DFT results

ZnInGaS4 (space group I-4) / GGA-PBEsol / highest Γ-point phonon frequency of the simulation cell: 345.2 cm^-1 / harmonic mean of the directional hole effective masses: 0.406 m_0
monoclinic MgPd2O3 (space group C2/m), using the MgNi2O3 cell parameters / PET-OMat-S (machine-learned potential) / highest Γ-point phonon frequency of the simulation cell: 549.4 cm^-1
cubic ammonium chloride (space group P-43m) / r²SCAN / highest Γ-point phonon frequency of the simulation cell: 3232 cm^-1
LiAlTe2 (space group I-42d) / LDA / highest Γ-point phonon frequency of the simulation cell: 354.7 cm^-1
tetragonal ScIrCoIn (space group I-4m2) / PET-OMat-S (machine-learned potential) / highest Γ-point phonon frequency of the simulation cell: 251.5 cm^-1
monoclinic Ag5In (space group P2/m) / GGA-PBEsol / highest Γ-point phonon frequency of the simulation cell: 170.7 cm^-1
orthorhombic iron palladium (space group Fddd) / r²SCAN (remark: doubtful: the result may have an error that comes from the set-up or the analysis) / highest Γ-point phonon frequency of the simulation cell: 219.7 cm^-1
NaLi2N9 (space group C2/m) / r²SCAN / highest Γ-point phonon frequency of the simulation cell: 2206 cm^-1 / alloy formation enthalpy from the C2/m parent compounds LiN3 and NaN3: 8.209 meV/atom